Calculations on CH3OH* on CO-precovered Ru(0001), 9.8 CO nm⁻² (surface cell area 1.02 nm²) with optB88-vdW//rev-vdW-DF2 (remark: the same calculation in rev-vdW-DF2 missed its lab check on clean surfaces) yield an adsorption energy E_ads (negative = bound) of -1.11 eV and an adsorption energy difference from the bare surface (positive if weaker) of -0.33 eV.
With ωB97M-V/SMD//B3LYP-D4, we obtain for Sc(OH)F(H2O)–NHSc(OH)2(H2O) + H3O⁺(aq) (Sc–N acid hydrolysis, ScN cluster model) (hydrolysis reaction, 3 additional explicit waters, etchant concentration 1 mol/L) (remark: this method missed its lab check; the metal has fewer neighbors than in many solids, so may react far more easily than its film; the metal may hold too few waters; ωB97M-V's barriers on metals are below measured ones; forms with a further bridge, which can be much lower, were left out) an activation free energy at 25 °C (largest rise from the reactants or any earlier minimum) of 57.7 kJ/mol and a log10 of the reaction rate per bond in 1/s from the Eyring equation at 25 °C with 1 M etchant of 2.7.
Calculations on an ordered monolayer of the phosphonic acid C12H27O3P (R-PO(OH)2 → RPO3H* + H*, R = dodecyl, H* on a surface anion) on bare (10-10) surface of GaN (molecules packed at 2.43 per nm², 2 to a cell) with BEEF-vdW on rev-vdW-DF2 geometries (remark: not checked against measurements; protons moved, so the layer isn't quite the equation's product) yield a monolayer formation energy per molecule from the uncoated substrate and the vapor (negative values favorable) of -5.46 eV.
Calculations on Sn incorporated on the Y sublattice in cubic yttrium oxide (on Y bonded to 6 O at 2.28 Å on average, magnetization 1 μB per cell at charge 0 and 0 μB per cell at charge -1) with r2SCAN (remark: one charge is never the lowest (negative U); this method missed its lab check) yield a charge-state transition level (0/-1) referenced to the VBM of 2.87 eV and a charge-state transition level (0/-1) under the CBM of 1.80 eV.
With DD-r²SCAN, we obtain for an O vacancy in cubic scandium oxide [Ia-3, no. 206] (μ_tot(q = +2) = 0 μB, μ_tot(q = +1) = 1 μB) (remark: such barriers missed their lab check, and real ones can be far lower) a classical e⁻ capture barrier (CCD curve crossing, q_initial = +2) of 0.66 eV, a Marcus activation energy for electron capture by the defect in charge state +2 of 0.58 eV, a classical hole capture barrier at charge +1 from the configuration coordinate diagram of 1.83 eV and a Marcus barrier height for hole trapping at the defect with charge +1 of 1.59 eV.
With r2SCAN, we obtain for an O atom (bonded to 2 In and 1 Ga; 2.08 Å from the defect) at an O vacancy (charge 0; the missing O was bonded to 2 In and 2 Ga; nearest metals Ga at 1.7 Å, In at 2.3 Å, Ga at 2.4 Å, In at 2.5 Å and Ga at 3.5 Å) in amorphous In-Ga oxide (In:Ga = 3:1) (remark: such values missed their lab check; a learned potential made the glass; the structure isn't a minimum in HSE06; it may ionize in a larger cell) a ¹⁷O QCC (C_Q) of 6.47 MHz and an EFG tensor asymmetry of 0.59.
With PBEsol, we obtain for volume diffusion of Si in fcc Ir (remark: the same calculation in r2SCAN missed its lab check) an Em of the substitutional Si–Ir vacancy pair of 1.87 eV.
With ωB97M-V with measured sublimation enthalpies and rev-vdW-DF2's formation energy of the solid, we obtain for the reaction Ti(CH3)2Cp2(g) + 2/3 Si3H8(g) → TiSi2(s) + 2 CpH(g) + 1/2 C2H4(g) + 5/3 H2(g) + CH4(g) (remark: this method missed its lab check) a ΔH_rxn(298 K) of -0.99 eV.
Calculations on the band of the Si-O stretch of OH bonded to Si (mixed with the motion of the slab's own bonds; one mode per cell) at the reacting site before the step O-HfCl3* + H2 → O-HfHCl2* + HCl (earlier: HfCl4 binds at O-H and loses Cl as HCl) on α-cristobalite SiO2(101) surface with 4.9 single silanol groups per nm² (cell area 1.6 nm²) with PBEsol yield a mean bond distance of the stretching bonds of 1.643 Å.
With binary-encounter-Bethe (BEB) theory on Hartree-Fock orbitals with an ωB97M-V threshold, we obtain for gaseous Mn(iPr-amd)2 (name: bis(N,N'-diisopropylacetamidinato)manganese) (remark: not checked against measurements; its ionization threshold is unsure) a total EI cross section (50 eV) of 48.0 Å², a total EI cross section (70 eV) of 51.5 Å², a total EI cross section (100 eV) of 50.8 Å², a total EI cross section (200 eV) of 41.0 Å², a total EI cross section (500 eV) of 24.4 Å² and a total EI cross section (1000 eV) of 14.9 Å².
With r2SCAN, we obtain for interstitial oxygen near the interface between amorphous La2O3 and the underlying amorphous SiO2 (2.0 Å into the amorphous SiO2 from interface 1, bonded to 1 La + 1 O + 1 Si at charge 0, bonded to 2 Si at charge -2) (remark: one site in one model; shallow levels aren't counted; includes a wider rearrangement of the stack) a stable charge state at the VBM of amorphous La2O3 of 0.00 e and a most stable charge state when EF lies at the CBM of a-La2O3 of -2 e.
Calculations on 3C-SiC (F-43m) containing 3.0×10²¹ cm⁻³ of substitutional Mg_Si (6.25% of the Si sublattice) (non-SOC calculation, ordered array of neutral impurities, host at its undoped r2SCAN lattice constants) with LAK on r²SCAN geometries (remark: not checked against measurements; its carriers are neither clearly free nor bound) yield a net magnetisation per impurity atom of 2 μB, a μ(Mg) of 0.06 μB and a contribution of Mg's neighbours to the magnetic moment of 0.75 μB.
With HISS, we obtain for an interstitially incorporated O2 molecule in amorphous gallium-zinc oxide (Ga:Zn molar ratio of 5:1) (adjacent to a void, where the charge 0 state is a triplet O2 molecule with no metal bound to either O) (remark: a learned potential made the glass; not checked against measurements, and a related check on crystals missed; one site in one model) a charge-state transition level (0/-2) under the CBM of 1.42 eV and a charge-state transition level (-1/-2) under the CBM of 1.38 eV.
With r²SCAN+rVV10, we obtain for Hf0.5Zr0.5O2 in the polar orthorhombic Pca2_1 structure with Al replacing 3.12% and Sc replacing 3.12% of the cations, charge-balanced by vacancies on 1.56% of the O sites (0 GPa, one Hf15Zr15AlScO63 quasirandom supercell, spatially uniform +P to −P switching, tetragonal pathway) (remark: not checked against measurements) a transition-state energy for polarization switching, relative to the initial polar state of 47.1 meV per formula unit, an energy of the switched state referenced to the as-built state, dopants staying on the same sites of 15.6 meV per formula unit and a spontaneous polarization Ps (half the switched charge along c) of 48.0 μC/cm2.
With PBEsol, we obtain for rutile TiO2 with 1 Ga for Ti and 1 interstitial Li in 16 formula units (lowest arrangement found, stress-free, space group Cm, the ideal rutile cell's axes a ≤ b, single domain at 0 K and fixed strain) (remark: the same calculation in r2SCAN+rVV10 missed its lab check; the rutile cell can't hold a distortion that may lower it; undoped rutile TiO2 comes out much too soft) a large-signal permittivity along c over ±1 MV/cm of 165, a ΔPc at 1 MV/cm of 14.55 μC/cm2 and a stored energy density U under an electric field of 1 MV/cm along c of 7.18 J/cm³.
Calculations on the second intermediate in the aqueous cleavage of the Si-As bond of SiH2(OH)-AsH2 (a cluster model of arsenic-doped silicon) by acid hydrolysis with H3O⁺ (3 further explicit waters, etchant at 1 mol/L, associative path; at this point: adduct) with ωB97M-V/SMD//B3LYP-D4 yield a bond order (Wiberg) of the Si–As linkage to the departing fragment of 0.48, an intrinsic atomic orbital partial charge on the central silicon atom of 1.22 e and an intrinsic atomic orbital (IAO) charge of the departing arsenic of 0.30 e.